Simulation summary

Within r²SCAN, tetragonal YFeSi [#129] is found to have a formation energy of -0.55 eV/atom.
Within r²SCAN, hexagonal chromium disilicide is found to have a formation energy of -0.25 eV/atom. Experiment gives it a formation enthalpy of -23 kcal/mol (298 K).